r2SCAN+rVV10 with HSE06 band edges run on Fm-3m strontium fluoride (110)/F-43m indium phosphide (110) finished: valence band offset ΔEv (positive if lower in InP) = -5.02 eV, conduction band offset ΔEc (positive if lower in InP) = 2.67 eV [observed: the interface of SrF2 with InP: valence band offset 6.4 eV (in size, (001) face, photoemission), conduction band offset 3.46 eV (in size, (001) face, photoemission)]
r2SCAN+rVV10 run on Pmn21 copper zinc silicon sulfide (010) on P3121 tellurium (10-10) finished: interface separation energy = 0.413 J/m^2, minimum atom–atom distance between film and substrate = 2.61 Å, interfacial dipole shift = 0.455 eV
r2SCAN+rVV10 with HSE06 band edges run on indium oxybromide/Mo0.75W0.25Se2 van der Waals heterostructure (remark: this method failed a lab check: barrier for holes) finished: valence band offset ΔEv (positive if lower in InOBr) = 2.40 eV
r2SCAN+rVV10 run on CuAu(101) on V-ended V2AlC(0001) (211 MAX structure) finished: work of interfacial separation per unit area = 4.08 J/m^2, interfacial work of adhesion (bounded above by 2γ of the metal) = 2.81 J/m^2, contact angle = 0 deg, film–substrate separation = 2.14 Å
r2SCAN+rVV10 run on I4/mcm Zr2Ni (110) on R-3c ferric oxide (10-11) (remark: this method failed a lab check: work of separation) finished: interface separation energy = 4.61 J/m^2
HSE06 + spin-orbit coupling run on InGaAs (In fraction 0.0625)/Al0.1875Ga0.8125As0.75Sb0.25 interface grown on GaAs(001) finished: conduction band offset ΔEc (positive if lower in In0.0625Ga0.9375As) = 0.258 eV, valence band offset ΔEv (positive if lower in Al0.1875Ga0.8125As0.75Sb0.25) = -0.259 eV, computed bandgap of In0.0625Ga0.9375As = 1.19 eV, computed bandgap of Al0.1875Ga0.8125As0.75Sb0.25 = 1.19 eV
r2SCAN+rVV10 run on Fm-3m nickel (100) on Pnma molybdenum trioxide (100) finished: minimum atom–atom distance between film and substrate = 1.89 Å, interfacial dipole shift = -1.45 eV
r2SCAN+rVV10 run on Fm-3m LiH(100) on F-43m InP(110) finished: interface separation energy = 0.510 J/m^2, minimum atom–atom distance between film and substrate = 1.93 Å, interfacial dipole shift = -1.88 eV